First-principles data

Calculations on a neutral missing S atom ($\mathrm{v_{S}}$) (site 1 of 4) in TiMo$_{3}$S$_{4}$Se$_{4}$ (space group P3m1, trigonal) (calculated in a cell of 36 atoms) with HSE06+D3(BJ) yield an average DOS within approximately ±0.4 eV of the Fermi level of 0.108 states/eV per atom. Calculations on Mo$_{5}$Ir$_{4}$Rh (space group P4/mmm, tetragonal) with BEEF-vdW yield an average DOS within approximately ±0.2 eV of the Fermi level of 0.567 states/eV per atom. Calculations on a two-dimensional structure of Sb$_{2}$Te$_{3}$ with DFT-LDA yield an electron affinity of 4.49 eV. With r²SCAN+rVV10, we obtain for a neutral missing Mn atom ($\mathrm{v_{Mn}}$) in HfMnInS$_{3}$ (space group Cmcm, orthorhombic) (36-atom cell, chemical potentials of the pure elements) (remark: not the ground state; doubtful: it includes the strain energy of another functional's geometry) a formation energy of 0.20 eV.